Computed values

We ran optB88-vdW//r2SCAN+rVV10 on the reaction Mo(cht)(CO)3 → Mo(cht)(CO)2* + CO* (Mo(cht)(CO)3 = tricarbonyl(cycloheptatriene)molybdenum) at a full inhibitor layer of acetic acid (bound by AcOH → C2H3O2* + ½ H2; 5.6 per nm²), less one molecule per cell, on TiN(100) (clean surface) (1.78 nm² cell) (remark: not checked against measurements; a higher saddle may lie on the way; from a constrained structure, not a true saddle; its electronic state is in doubt) and found that its apparent activation energy relative to the separated reactants is -0.25 eV, its activation energy Ea referenced to the adsorbed state is 1.00 eV and its transition-state energy difference between the inhibited and uninhibited surfaces (inhibited − uninhibited, each at its best site) is 0.59 eV.
We ran rev-vdW-DF2 on the cross-layer V_S–Cl_S complex in freestanding single-layer 2H-MoS2 (remark: such values missed their lab check) and found that its transition level ε(+/0) measured from the VBM is 0.63 eV, its transition level ε(+/0) measured down from the CBM is 1.09 eV, its CTL (+1/0) w.r.t. vacuum is -5.53 eV, its transition level ε(0/−) measured from the VBM is 1.67 eV, its transition level ε(0/−) measured down from the CBM is 0.06 eV and its CTL (0/-1) w.r.t. vacuum is -4.49 eV.
When a parallel MoSe2 bilayer whose stacking order changes from AbA BcB to AbA CaC as one layer slides over the other (at -4% biaxial strain, sites lettered from the bottom, anions in capitals) is calculated with r2SCAN+rVV10 (remark: not checked against measurements), the a (constrained to the lattice constant of an identically strained monolayer) is 3.170 Å, the change in the electrostatic potential jump, upper minus lower vacuum is 69.2 mV, the 2D ferroelectric polarization (half the magnitude of the out-of-plane dipole change per area on switching) is 0.306 pC/m, the interlayer cohesive energy is 22.13 meV/Å², the sliding activation barrier Ea is 12.37 meV per unit cell and the barrier height per unit area along the sliding path is 1.422 meV/Å².
When the (111) CTB in Si [Fd-3m, cubic] (under 3% compressive strain along the plane's normal, counting the work against that constant stress) is calculated with r2SCAN, the normal displacement across the fault (positive for expansion) is 0.024 Å.